| Formula | Symmetry | Theory | Magnetic moment [Bohr magnetons per atom] |
|---|---|---|---|
| Co₂TaTe₂ | Pnma | r²SCAN+rVV10 | 0.0 |